DFT results

formula; case; functional; result
otherwise H-terminated Si(001)-(2×1); reaction AlCl3(g) → AlCl2* + Cl* (dissociative adsorption) at the two atoms of one dimer (bare Si and bare Si), A_cell = 2.36 nm²; r2SCAN+rVV10; change in the cell's outward dipole (with the products adsorbed, from the surface before the step) -0.28 e Å
hydroxylated α-cristobalite SiO₂(101) (4.9 OH/nm², single silanols); "etch step (*O)3Hf(OH) + HF(g) → (*O)3HfF + H2O(g) (HF replacing OH; Hf in place of the reacting Si atom), A_cell = 1.63 nm²"; r2SCAN+rVV10; change in outward dipole moment per cell after the reaction step and removal of any gaseous product, relative to the surface before the step -0.03 e Å